Calculated properties

[DFT (r2SCAN)] tetragonal MgBeS₂ (magnesium beryllium sulfide) (I4̄2d, #122): max. principal κL (300 K, BTE, r2SCAN) = 25.51 W/m-K, increase in κL from natural abundance to isotopically pure at room temperature in r2SCAN = 3.6 %
[r2SCAN+rVV10] rhombohedral ScGe₂SbTe₆ (R3, #146), temperature: 300: max. principal κL (300 K, BTE, r2SCAN) = 4.09 W/m-K, κL (avg., isotopically pure, 300 K, r2SCAN-BTE) = 3.11 W/m-K, four-phonon (4ph) share of scattering among the phonons responsible for heat transport at room temperature from the Peierls–Boltzmann equation in r2SCAN = 7.0 %, phonon mean free path at which the normalized cumulative κL reaches 0.5 (BTE with r2SCAN, T = 300 K) = 60.3 nm, lattice thermal conductivity along the a axis at room temperature from the Boltzmann transport equation with r2SCAN = 4.09 W/m-K, lattice thermal conductivity along the b axis at room temperature (BTE, r2SCAN) = 4.09 W/m-K
[DFT (r2SCAN)] orthorhombic WO₃ (tungsten trioxide) (Pbcm, #57): max. principal κL (300 K, BTE, r2SCAN) = 10.16 W/m-K
[DFT (r2SCAN)] orthorhombic CuMgVO₅H (P2₁2₁2₁, #19), temperature: 300 (remark: without scattering by spins): max. principal κL (300 K, BTE, r2SCAN) = 3.99 W/m-K, κL (avg., isotopically pure, 300 K, r2SCAN-BTE) = 3.42 W/m-K, lattice thermal conductivity along the a axis at room temperature from the Boltzmann transport equation with r2SCAN = 2.96 W/m-K, lattice thermal conductivity along the b axis at room temperature (BTE, r2SCAN) = 3.22 W/m-K, lattice thermal conductivity κL in the c direction at room temperature from the phonon BTE with the r2SCAN functional = 3.99 W/m-K